Task: estimate the TASK result for a freestanding sheet of CdSbO2F (space group P2_1/m) (layer count 1).
Answer: electron affinity 2.37 eV

Task: estimate the HSE06 result for ordered CdS0.4Se0.6(100) surface (space group I-4m2) (film thickness 4.2 Å).
Answer: electron affinity 3.52 eV

Q: What does PBEsol+D3 give for BaMgO2(100) surface (space group P4/nmm) (film thickness 9.8 Å)?
A: The electron affinity is 1.40 eV.

Q: What does N12 give for a freestanding sheet of Hf3PtSe8 (space group C2/m) (layer count 1)?
A: The electron affinity is 4.47 eV.

Q: What does LDA give for Tl2SeCl2Br4(101) surface (space group I4/m) (film thickness 11.6 Å)?
A: The electron affinity is 4.94 eV.

Task: estimate the HSE06 result for the (11-20) surface of BeCdSSe (space group P3m1) (17.1 Å film).
Answer: electron affinity 3.24 eV

Task: estimate the r2SCAN+SOC result for CdInAsS(11-20) surface (space group R3m) (film thickness 6.3 Å).
Answer: electron affinity 4.05 eV

Task: estimate the TASK result for Sb substituting for Bi (Sb_Bi) (site 1 of 2) in a sheet of ordered Sn0.5Ge0.5Bi2Te4 (doped with 25% antimony).
Answer: electron affinity 3.81 eV